First-principles data

Compound & Space group & Theory & Remark & ΔE_mix vs. P-43m Sn3SiGe4 and P-43m Sn3SiC4 [meV/atom] \\
\hline
Sn3SiGe2C2 & Cmm2 & DFT-PBE & doubtful: the cell and its end members may not have kept one structure & 235.4 \\